Computed values

r2SCAN run on SrCaSe4 [C2, monoclinic] finished: energy of mixing from SrSe2 and CaSe2 in the C2/c structure = 2.489 meV/atom